sX-LDA run on SrAuP in P6_3/mmc, #194, (11-20) facet, 8.6 Å slab finished: calculated band gap Eg = 0.68 eV
HSE06 run on BaSr2RhO5 in Immm, #71, (010) facet, 11.9 Å slab finished: calculated band gap Eg = 0.00 eV
PBEsol run on Ba2TaAs3 in Cmcm, #63, (100) facet, 19.2 Å slab finished: calculated band gap Eg = 0.00 eV
HSE06 run on CuAgPbTe3 in P1, #1 finished: calculated band gap Eg = 0.00 eV
HSE06 run on ZrPdAg in I4mm, #107, (110) facet, 9.8 Å slab finished: calculated band gap Eg = 0.00 eV
r2SCAN+D4 run on Mg2CuInS4 in I-42m, (100) surface, 14.0 Å film finished: calculated band gap Eg = 1.45 eV
HSE06 run on Ir2Ni in Immm, #71, (001) facet, 11.7 Å slab finished: calculated band gap Eg = 0.00 eV
HISS run on TaNb3Ru in Cm, #8 finished: calculated band gap Eg = 0.00 eV